First-principles data

crystal, symmetry, theory, result
MgIn₁₄TcO₂₄, P1, r2SCAN meta-GGA, atomic volume 12.9 Å³/atom
Cu₄HfTe₄, I4̄2m, HSE06 hybrid DFT, theoretical minimum direct energy gap 2.25 eV